Relaxed structures from a DFT study of vanadium on Mo's site beside O on Se's site in free-standing monolayer 2H-MoSe2

They can include metastable forms and reference structures, such as a clean host or a free molecule. Learned potentials proposed many of the starting structures, and made any amorphous part.

A slab (Mo35OSe71V, net moment 1 μB), relaxed in rev-vdW-DF2:
108
Lattice="19.8217 0 0 -9.9108 17.1661 0 0 0 19" pbc="T T F"
Se 0 1.876 7.683
Se 3.306 1.92 7.898
Se 16.517 1.92 7.897
Se -1.66 4.753 7.898
Se 1.66 4.753 7.898
Se 4.964 4.772 7.943
Se 14.858 4.772 7.943
Se -3.307 7.625 7.948
Se 0 7.635 7.926
Se 3.307 7.625 7.948
Se -6.603 13.352 7.949
Se 6.603 13.352 7.948
Se -4.948 16.212 7.935
Se 4.948 16.212 7.934
Se 6.606 1.911 7.957
Se 9.911 1.912 7.969
Se 13.216 1.911 7.957
Se 8.261 4.77 7.969
Se 11.56 4.77 7.969
Se 6.61 7.631 7.967
Se 9.911 7.631 7.975
Se 13.212 7.631 7.967
Se -4.959 10.49 7.967
Se -1.654 10.492 7.956
Se 1.654 10.492 7.955
Se 4.959 10.49 7.966
Se 8.261 10.493 7.97
Se 11.56 10.493 7.97
Se -3.302 13.352 7.961
Se 0 13.353 7.961
Se 3.302 13.352 7.96
Se 9.911 13.362 7.955
Se -8.295 16.237 7.96
Se -1.649 16.215 7.959
Se 1.649 16.215 7.959
Se 8.296 16.237 7.96
V 0 0.189 9.54
Mo -1.557 2.794 9.499
Mo 1.557 2.795 9.5
Mo 3.302 0.023 9.58
Mo 6.601 0 9.624
Mo 9.911 0.001 9.636
Mo 13.221 0 9.623
Mo 16.52 0.024 9.58
Mo 4.928 2.867 9.609
Mo 8.252 2.862 9.638
Mo 11.57 2.862 9.638
Mo 14.895 2.867 9.608
Mo -3.292 5.699 9.602
Mo 0 5.7 9.568
Mo 3.292 5.699 9.603
Mo 6.602 5.721 9.635
Mo 9.911 5.722 9.645
Mo 13.219 5.721 9.634
Mo -4.951 8.576 9.634
Mo -1.648 8.571 9.615
Mo 1.648 8.572 9.616
Mo 4.951 8.576 9.634
Mo 8.256 8.587 9.645
Mo 11.565 8.587 9.645
Mo -3.303 11.443 9.633
Mo 0 11.441 9.629
Mo 3.303 11.443 9.632
Mo -6.612 11.453 9.637
Mo 6.611 11.454 9.637
Mo 9.911 11.459 9.639
Mo -8.246 14.309 9.619
Mo -4.962 14.315 9.624
Mo -1.653 14.308 9.633
Mo 1.653 14.309 9.632
Mo 4.963 14.315 9.623
Mo 8.246 14.309 9.618
O 0 1.86 10.485
Se 3.204 1.921 11.244
Se 16.618 1.921 11.244
Se -1.606 4.676 11.228
Se 1.606 4.676 11.228
Se -8.331 16.307 11.199
Se 8.332 16.308 11.198
Se 6.574 1.91 11.293
Se 9.911 1.909 11.308
Se 13.248 1.91 11.293
Se 4.931 4.759 11.291
Se 8.251 4.766 11.313
Se 11.571 4.766 11.313
Se 14.891 4.759 11.29
Se -3.286 7.599 11.289
Se 0 7.587 11.271
Se 3.286 7.599 11.289
Se 6.598 7.626 11.312
Se 9.911 7.632 11.317
Se 13.224 7.625 11.311
Se -4.953 10.488 11.305
Se -1.649 10.476 11.297
Se 1.649 10.476 11.297
Se 4.953 10.489 11.305
Se 8.259 10.501 11.313
Se 11.563 10.501 11.313
Se 0 13.35 11.302
Se -6.608 13.372 11.306
Se -3.31 13.357 11.3
Se 3.31 13.358 11.3
Se 6.609 13.372 11.306
Se 9.911 13.386 11.297
Se -4.984 16.234 11.284
Se -1.66 16.217 11.304
Se 1.66 16.217 11.304
Se 4.984 16.234 11.283

A slab (Mo35OSe71V, charge -1), relaxed in rev-vdW-DF2:
108
Lattice="19.8217 0 0 -9.9108 17.1661 0 0 0 19" pbc="T T F"
Se 0 1.876 7.686
Se 3.295 1.921 7.9
Se 16.527 1.921 7.899
Se -1.656 4.751 7.9
Se 1.657 4.751 7.901
Se 4.959 4.772 7.943
Se 14.863 4.772 7.943
Se 0 7.633 7.93
Se 9.911 13.349 7.942
Se -6.615 13.358 7.949
Se 6.615 13.358 7.948
Se -8.307 16.235 7.932
Se -4.957 16.209 7.927
Se 4.957 16.209 7.927
Se 8.308 16.236 7.932
Se 6.601 1.91 7.953
Se 9.911 1.91 7.966
Se 13.221 1.91 7.953
Se 8.259 4.77 7.969
Se 11.562 4.77 7.969
Se -3.304 7.624 7.951
Se 3.304 7.624 7.951
Se 6.608 7.632 7.968
Se 9.911 7.632 7.975
Se 13.214 7.632 7.968
Se -4.958 10.491 7.965
Se -1.653 10.49 7.957
Se 1.653 10.49 7.957
Se 4.958 10.491 7.965
Se 8.258 10.493 7.969
Se 11.563 10.493 7.969
Se -3.306 13.35 7.958
Se 0 13.351 7.959
Se 3.306 13.35 7.958
Se -1.653 16.213 7.958
Se 1.652 16.213 7.957
V 0 0.15 9.505
Mo -1.542 2.794 9.502
Mo 1.541 2.794 9.502
Mo 3.291 0.016 9.571
Mo 6.592 -0.002 9.618
Mo 9.911 0 9.631
Mo 16.531 0.017 9.57
Mo 4.927 2.866 9.606
Mo 8.25 2.859 9.634
Mo 11.572 2.859 9.634
Mo 14.895 2.866 9.605
Mo -3.29 5.698 9.605
Mo 0 5.699 9.572
Mo 3.29 5.698 9.606
Mo 6.599 5.72 9.634
Mo 9.911 5.722 9.643
Mo 13.223 5.72 9.633
Mo -4.948 8.578 9.634
Mo -1.647 8.571 9.618
Mo 1.647 8.571 9.618
Mo 4.948 8.578 9.634
Mo 8.256 8.586 9.643
Mo 11.565 8.586 9.643
Mo -3.304 11.443 9.632
Mo 0 11.441 9.629
Mo 3.303 11.443 9.631
Mo -6.607 11.456 9.634
Mo 6.607 11.457 9.634
Mo 9.911 11.454 9.634
Mo -4.965 14.315 9.619
Mo -1.654 14.305 9.629
Mo 1.654 14.305 9.629
Mo 4.965 14.315 9.618
Mo 8.275 14.319 9.606
Mo 11.547 14.319 9.607
Mo 3.319 17.164 9.618
O -0.001 1.861 10.494
Se 3.198 1.913 11.234
Se 16.623 1.913 11.234
Se -1.605 4.671 11.234
Se 1.605 4.671 11.234
Se -8.354 16.322 11.2
Se 8.354 16.323 11.198
Se 6.57 1.906 11.289
Se 9.911 1.906 11.303
Se 13.252 1.906 11.288
Se 4.929 4.755 11.29
Se 8.249 4.764 11.308
Se 11.572 4.764 11.308
Se 14.893 4.755 11.29
Se -3.285 7.598 11.29
Se 0 7.586 11.274
Se 3.285 7.599 11.29
Se 6.597 7.626 11.309
Se 9.911 7.632 11.314
Se 13.224 7.626 11.309
Se -4.954 10.492 11.304
Se -1.65 10.477 11.297
Se 1.65 10.477 11.296
Se 4.954 10.493 11.304
Se 8.258 10.505 11.308
Se 11.564 10.504 11.309
Se -6.627 13.386 11.294
Se -3.315 13.359 11.296
Se 0 13.351 11.3
Se 3.315 13.359 11.295
Se 6.627 13.386 11.293
Se 9.911 13.383 11.294
Se -4.998 16.233 11.277
Se -1.665 16.216 11.296
Se 1.665 16.217 11.296
Se 4.999 16.233 11.276
